DFT results

We ran HSE06 on Sn4SiGe5 in Imm2 (-3% biaxial strain in the (010) plane, other dimensions held) and found that its strain energy E_s is 24.27 meV per atom and its average of the two in-plane principal stresses (tension taken as positive) is -5.054 GPa.

We ran r²SCAN on FrYSe2 in R-3m (+0.8% uniaxial strain along [11-20]) and found that its strain energy E_s is 0.369 meV per atom and its σ_uniaxial (tensile > 0) is 0.426 GPa.